Calculated properties

r2SCAN with spin–orbit coupling + Boltzmann transport with a constant mean free path gives LaNi2Si2 (I4/mmm) (structure optimized with r2SCAN) (remark: the same calculation in r2SCAN missed its lab check) an ordinary Hall coefficient for B ∥ a and ωcτ ≪ 1 at 295 K (RH < 0 for electrons) of 1.61 ×10⁻¹⁰ m³/C, an ordinary Hall coefficient R0 in the low-field limit (T = 295 K, H ∥ c, negative for electrons) of -1.38 ×10⁻¹⁰ m³/C and an ordinary Hall effect (OHE) coefficient averaged over orientations at 295 K (weak field, negative for electrons) of 0.614 ×10⁻¹⁰ m³/C.